At the ωB97M-V//r²SCAN+rVV10 level, CHF3 on the fluorinated (111) surface of bixbyite In2O3 carrying 3.4 bridging F atoms per nm² (0.56 intact molecules per nm²) (remark: not checked against measurements) shows an adsorption energy E_ads (negative = exothermic) of -0.57 eV.